DFT results

DFT-PBEsol predicts that Mo1 N2 Ti3 (Imm2) ((100) plane strained biaxially by -3%, remaining dimensions unchanged) has a strain energy of 31.54 meV per atom and an average in-plane stress (σ$_{xx}$ + σ$_{yy}$)/2 (tensile > 0) of -14.66 GPa.